Calculated properties

- α-cristobalite SiO$_{2}$(101), 4.9 nm⁻² F, + 3.7 nm⁻² HF, recoil ejection of SiF2(OH) from the surface, COM kick to SiF$_{2}$(OH) along the outward normal, E$_{recoil}$ = 13.49 eV, 1 Si-O bond to slab, group's Si at depth 1.03 Å from topmost atom, A$_{cell}$ = 1.63 nm², T = 0 K, one run: r2SCAN molecular dynamics peak restoring force on the SiF$_{2}$(OH) group 5.35 eV/Å, SiF$_{2}$(OH) displacement along the outward normal at peak force 0.560 Å, outgoing polar angle θ$_{out}$ of SiF$_{2}$(OH) at the point of escape 26 degrees, surface-parallel component of the SiF$_{2}$(OH) translational energy at escape 0.19 eV, internal kinetic energy E$_{kin}$,int of SiF$_{2}$(OH) on clearing the surface 0.44 eV, slab KE as the SiF$_{2}$(OH) fragment clears the surface 1.11 eV